Within transition-state theory on r2SCAN+rVV10, the reaction MoF6 → MoF5* + F* on aminated monoclinic HfO2(001), with 3.8 bridging NH2 and 3.8 bridging OH per nm² (1.06 nm² cell, gas at 10 Pa) (remark: this method missed its lab check on sticking probabilities; includes a surface proton's move; other bonds change too; the slab has a lower form) is found to have a kB T² d ln k/dT for the reaction from the adsorbed state at 250 °C of 0.27 eV, a log10 of the prefactor of the reaction from the adsorbed state in s⁻¹ at 250 °C of 12.7, a common logarithm of the forward reaction rate coefficient (per second, from the adsorbed state) at 250 °C of 10.2 and a log10 of the one-way (forward) rate per site in s⁻¹ at 250 °C, with no reverse reaction of 4.2.

Within transition-state theory on r2SCAN+rVV10, the reaction O-H* + Cu(dmap)2 → O-Cu(dmap)* + Hdmap (Cu(dmap)2 = bis(1-dimethylamino-2-propoxo)copper) at a full inhibitor layer of (dimethylamino)trimethylsilane (bound by SiMe3(NMe2) + H* → SiC3H9* + C2H7N; 2.8 per nm²), less one molecule per cell, on amorphous SiO2 with 4.1 OH per nm² (1.45 nm² cell, gas at 10 Pa) (remark: not checked against measurements; an unconfirmed saddle; one patch of a glass that a learned potential made; the slab has a lower form; with estimated vibrations) is found to have a kB T² d ln k/dT for the reaction from the adsorbed state at 250 °C of 0.86 eV, a log10 of the prefactor of the reaction from the adsorbed state in s⁻¹ at 250 °C of 11.9, a common logarithm of the forward reaction rate coefficient (per second, from the adsorbed state) at 250 °C of 3.7 and a decadic logarithm of the reaction probability per incident molecule at 250 °C of -5.8.

Within transition-state theory on rev-vdW-DF2//r2SCAN+rVV10, the reaction C5H13O3Si* + H2O → C5H14O3Si + OH* at a full inhibitor layer of trimethoxy(propyl)silane (bound by Si(nPr)(OMe)3 + H* → SiC5H13O2* + CH4O; 1.8 per nm²) on TiN(111) capped by 1 ML O in the next-layer N positions, with one in three O bearing H (10 Pa gas pressure, 1.62 nm² cell) (remark: r2SCAN+rVV10 missed its lab check on layers' densities and losses; a higher saddle may lie on the way) is found to have a kB T² d ln k/dT for the reaction from the adsorbed state at 250 °C of 2.39 eV, a common logarithm of the forward reaction rate coefficient (per second, from the adsorbed state) at 250 °C of -10.8, a log10 of the back-reaction rate constant in s⁻¹ at 250 °C of -9.3 and a decadic logarithm of the reaction probability per incident molecule at 250 °C of -21.0.

Within transition-state theory on r2SCAN+rVV10, the reaction Hf(NMe2)4 → C8H23HfN4* + H* (by C-H scission; Hf(NMe2)4 = tetrakis(dimethylamido)hafnium) at a full inhibitor layer of diethyl disulfide (bound by Et2S2 → 2 C2H5S*; 2.5 per nm²) on bare Ru(0001) surface (10 Pa gas pressure, 1.57 nm² cell) (remark: not checked against measurements; the inhibitors move aside, over an unknown barrier; with estimated vibrations) is found to have a kB T² d ln k/dT for the reaction from the adsorbed state at 250 °C of 1.00 eV, a log10 of the prefactor of the reaction from the adsorbed state in s⁻¹ at 250 °C of 8.6, a common logarithm of the forward reaction rate coefficient (per second, from the adsorbed state) at 250 °C of -1.1, a log10 of the back-reaction rate constant in s⁻¹ at 250 °C of 10.2 and a decadic logarithm of the reaction probability per incident molecule at 250 °C of -14.6.

Within transition-state theory on r2SCAN+rVV10, the reaction HfCp2Me2 → Hf(C5H5)2Me* + Me* (HfCp2Me2 = bis(cyclopentadienyl)dimethylhafnium) at a full inhibitor layer of 3-hexyne (bound by hexyne → C6H9* + ½ H2; 2.7 per nm²) on bare Cu(111) surface (10 Pa gas pressure, 1.48 nm² cell) (remark: not checked against measurements; from a constrained structure, not a true saddle; the inhibitors move aside, over an unknown barrier; with estimated vibrations) is found to have a kB T² d ln k/dT for the reaction from the adsorbed state at 250 °C of 1.61 eV, a log10 of the prefactor of the reaction from the adsorbed state in s⁻¹ at 250 °C of 12.0, a common logarithm of the forward reaction rate coefficient (per second, from the adsorbed state) at 250 °C of -3.4 and a log10 of the one-way (forward) rate per site in s⁻¹ at 250 °C, with no reverse reaction of -12.6.

Within transition-state theory on r2SCAN+rVV10, the reaction MoO2(acac)2 → MoO(acac)2* + O* (MoO2(acac)2 = bis(acetylacetonato)dioxomolybdenum) at a full inhibitor layer of butanethiol (bound by BuSH → C4H9S* + ½ H2; 6.1 per nm²) on bare W(110) (1.48 nm² cell, gas at 10 Pa) (remark: not checked against measurements; from a constrained structure, not a true saddle; with estimated vibrations) is found to have a kB T² d ln k/dT for the reaction from the adsorbed state at 250 °C of 5.86 eV, a log10 of the prefactor of the reaction from the adsorbed state in s⁻¹ at 250 °C of 9.1, a common logarithm of the forward reaction rate coefficient (per second, from the adsorbed state) at 250 °C of -47.4 and a decadic logarithm of the reaction probability per incident molecule at 250 °C of -60.3.